Computed values

Pt5Pd3Se8 (Pmmm) by HSE06 -> calculated bandgap 0.4 eV
SnAuPa (P6_3/mmc), gap: HSE06 by PBEsol, with independent particles -> thickness needed to block 193 nm light to OD 3 48 nm, thin-film refractive index (n) at λ = 193 nm 1.21, imaginary refractive index k of the film at 193 nm 2.28
SnCaNaBrCl4 (P2_1/c) by the Bethe-Salpeter equation (on r²SCAN's bands) -> Bethe-Salpeter binding energy Eb of the first singlet exciton 0.893 eV, energy of the lowest singlet exciton relative to the lowest triplet 919.8 meV, polarization-maximized oscillator strength of the lowest bright excitonic transition 3.7 per nm³, total oscillator strength of the lowest bright exciton 1.24 per nm³, E(first non-dark singlet) − E(S1) 0.000 meV, energy separation from S1 to the first bright excitonic state 7 meV
ordered Ge0.5Si0.5As (P2/m) by r2SCAN -> crystallographic density Dx 3.27 g cm⁻³, energy relative to competing phases 24 meV per atom, cohesion energy 3.63 eV per atom
NbHfGaO6 (I-4) by r²SCAN with the gap of HSE06, with independent particles -> imaginary refractive index k of the film at 193 nm 1.14, thin-film refractive index (n) at λ = 193 nm 2.27
MgCsH3 (P6_3/mmc) by r2SCAN -> crystallographic density Dx 3.13 g cm⁻³, energy relative to competing phases 0 meV per atom, cohesion energy 2.21 eV per atom
MgLi3B6C6 (P-31m), spin-orbit: if heavy by anisotropic Eliashberg theory in r²SCAN -> anisotropic Eliashberg Tc with the r2SCAN functional (incl. SOC correction, if any) 60.0 K
Ag9Ti4C3 (R-3m) by r2SCAN -> line resistivity at 8 nm linewidth and 300 K (square cross-section, r2SCAN) 16.2 μΩ-cm
InAsTe2 (R-3m) by HSEsol -> crystallographic density Dx 6.68 g cm⁻³, energy relative to competing phases 179 meV per atom
Pb4TeF6 (01-18) (R-3m) by r²SCAN+rVV10 -> surface energy γ 0.4 J/m^2
GaHgCsSe3 (C2/c) by HSE06 -> calculated bandgap 2.0 eV
NiV2O6 (C2/m) by r2SCAN -> shear modulus of elasticity 34 GPa, E 85 GPa
C40 TiSi2 (P6_222) by r2SCAN -> fully quasi-harmonic mean linear thermal expansivity at T = 300 K computed with r2SCAN 9.9 ×10⁻⁶ K⁻¹, degree of cancellation of the positive thermal expansivity contribution by negative-γ phonon modes at T = 300 K (r2SCAN meta-GGA) 0.00 % [experimental value: TiSi2 (Fddd): linear thermal expansion coefficient 12.5 10⁻⁶/K]
Dy6ReO12 (P21/c) by PBEsol -> crystallographic density Dx 8.84 g cm⁻³, energy relative to competing phases 29 meV per atom
CrBO3 (R-3c), temperature: 300, grain: 20 by Boltzmann equation in r²SCAN+U (remark: without scattering by spins) -> Tr(κph)/3 at 300 K from the phonon Boltzmann equation at the r2SCAN+U level 49.45 W/mK, lattice thermal conductivity along the least conductive direction at 300 K (BTE, r2SCAN+U) 46.43 W/mK, lattice thermal conductivity anisotropy κ_max/κ_min at 300 K (r2SCAN+U, BTE) 1.10, r2SCAN+U direction-averaged lattice thermal conductivity κL for 20 nm grains at 300 K 13.1 W/mK
SnAg3Ge3SiP6 (101) (Cm) by r²SCAN+rVV10 (remark: may be polar) -> surface energy γ 1.1 J/m^2
Ir2Rh3Sr2B4 (Fddd) by r2SCAN -> calculated bandgap 0.0 eV
Be4HgTe4S (R3m) by r2SCAN -> bulk modulus K 59 GPa
SnBa5Br4 (I4/m) by r2SCAN -> current spin polarization (I_maj − I_min)/(I_maj + I_min) 0.00 %, ħω_p (minimum over directions) 2.69 eV, largest principal plasma frequency 3.20 eV, resistivity × mean free path (ρλ) 32.3 10⁻¹⁶ Ω m², best-axis resistivity scaling figure of merit ρ0 × λ 26.6 10⁻¹⁶ Ω m², (ρλ)_max (worst axis) 36.2 10⁻¹⁶ Ω m²
Ca7C3N6F8 (P2_1/m) by r²SCANh -> mean atomic volume 14 A^3/atom
Cr2SiB2 (Cmmm), spin-orbit: if heavy by phonons alone in r²SCAN, at 300 K -> phonon contribution to the electrical resistivity at 300 K at the r2SCAN level, with any spin-orbit coupling (SOC) correction included 15.70 μΩ-cm, electron λ_mfp (300 K, r2SCAN, any SOC correction applied) 12.8 nm
SnCs5As2P (Pnma) by r²SCAN+rVV10 -> enthalpy of formation -0.6 eV per atom
ordered Cs2ZnSn0.5Ge0.5Te4 (F222) by HSE06 -> calculated lowest direct bandgap 1.67 eV, calculated Eg^SOC 1.41 eV
ZnRb4P2 (R-3m) by HSE06 -> calculated bandgap 1.4 eV